Simulation summary

r²SCAN gives MnScGaS4 (Pnma) a ΔH<sub>f</sub> of -1.39 eV/atom.
r2SCAN+rVV10 gives the (061) surface of Hf2CuSi4 (Cmcm) a work function of 4.67 eV.